Calculations on a sheet of BiVC2 (P3m1) (1 layer) with PBE+D3(BJ) yield a DOS within ~0.2 eV of E<sub>F</sub> of 0.517 states/eV per atom.
With rev-vdW-DF2, we obtain for a 2D slab of MoReSe<sub>4</sub> (molybdenum rhenium selenide) (Cm) (2 layers thick) a DOS within ~0.2 eV of E<sub>F</sub> of 0.426 states/eV per atom.
With PBE, we obtain for intermetallic WMo<sub>6</sub> (1 1 0) (C2/m) (d<sub>slab</sub> = 13.0 Å) a DOS within ~0.2 eV of E<sub>F</sub> of 0.769 states/eV per atom.
Calculations on TiNbSi<sub>4</sub> (titanium niobium silicide) (F222) with PBE yield a DOS within ~0.2 eV of E<sub>F</sub> of 0.254 states/eV per atom.